First-principles data

| compound | space group | system | theory | remark | WF [eV] |
|---|---|---|---|---|---|
| ruthenium monosilicide | No. 221 | (1 1 0)-oriented surface | RPBE//rev-vdW-DF2 | not checked against measurements | 4.8 |